Simulation summary

(1 0 0)-oriented AsGa₃NSb surface (Imm2, no. 44), 11.2 Å film | HSE06 | conduction band minimum below the vacuum level: 4.53 eV
(1 1 0)-oriented CoH₆LaSr surface (F4̄3m, no. 216), 10.3 Å film | HISS (remark: doubtful) | conduction band minimum below the vacuum level: 2.56 eV
PSYZn, two-dimensional crystal | r²SCAN+D3(BJ)-ATM | conduction band minimum below the vacuum level: 5.01 eV
(1 0 0)-oriented Cd₂InNaS₄ surface (I4̄2m, no. 121), 15.1 Å film | LDA | conduction band minimum below the vacuum level: 4.72 eV
HfSSe₃Sn, point defect S_Sn⁰ in a sheet, 24-atom cell | MS1 (remark: doubtful) | conduction band minimum below the vacuum level: 5.21 eV
PtS2 (Pbca), sheet, 1 layer | r²SCAN+rVV10 | conduction band minimum below the vacuum level: 3.67 eV
AsO₂ (arsenic dioxide) (Pnma, no. 62), two-dimensional crystal, 1 layer | TASK | conduction band minimum below the vacuum level: 4.11 eV
CsNa2H2F (Immm), (010) surface, 4.6 Å film | HSE06 | conduction band minimum below the vacuum level: 0.65 eV
CaMoO₄ (calcium molybdenum oxide) (I4₁/amd, no. 141), (1 1 0) surface, 7.8 Å film | PBEsol | conduction band minimum below the vacuum level: 3.98 eV
(0 1 0)-oriented Ca₂CrNbO₆ surface (P2₁/c, no. 14), 5.5 Å film | r²SCAN (remark: not the ground state) | conduction band minimum below the vacuum level: 2.62 eV
Hg2ZnTe3 (Cc), (010) surface, 6.8 Å film | r²SCAN | conduction band minimum below the vacuum level: 3.87 eV
(0 1 0)-oriented MgTe₄Y₂ surface (C2/m, no. 12), 6.4 Å film | HSE06 | conduction band minimum below the vacuum level: 3.48 eV
(1 1 0)-oriented chalcopyrite BeGeN₂ surface, 8.9 Å film | OFR2 | conduction band minimum below the vacuum level: 3.72 eV
(1 0 0)-oriented Al₃As₅BGa surface (Imm2, no. 44), 7.7 Å film | LDA | conduction band minimum below the vacuum level: 4.58 eV
CKNS, (010)-oriented film, about 13 Å thick | optB88-vdW | conduction band minimum below the vacuum level: 2.03 eV
(1 1 0)-oriented As₂BCs₃ surface (C2/c, no. 15), 20.2 Å film | r²SCAN | conduction band minimum below the vacuum level: 0.91 eV
Bi₂S₂Te (R3̄m, no. 166), two-dimensional crystal, 1 layer | optB86b-vdW | conduction band minimum below the vacuum level: 5.00 eV
(1 1 0)-oriented CrGeO₄ surface (I4₁md, no. 109), 4.4 Å film | PBEsol | conduction band minimum below the vacuum level: 6.29 eV
(0 1 0)-oriented HgI₂Pb₂S₂ surface (C2/m, no. 12), 6.6 Å film | PBEsol | conduction band minimum below the vacuum level: 3.84 eV
Mn2TiSe4 (Cm), (010) surface, 3.5 Å film | PBEsol | conduction band minimum below the vacuum level: 5.09 eV
(1 0 0)-oriented FrNa₂P surface (Pmmn, no. 59), 9.9 Å film | PBEsol | conduction band minimum below the vacuum level: 2.65 eV
(112̄0)-oriented Hf₂N₂Se surface (P6₃/mmc, no. 194), 3.6 Å film | HSE06 | conduction band minimum below the vacuum level: 4.12 eV
(1 0 0)-oriented Cd₆SSe₄Te surface (C2, no. 5), 19.4 Å film | HSE06 | conduction band minimum below the vacuum level: 4.33 eV
(1 0 0)-oriented ordered Ga₀.₂Al₀.₈As surface (I4̄m2, no. 119), 6.0 Å film | PBEsol | conduction band minimum below the vacuum level: 5.10 eV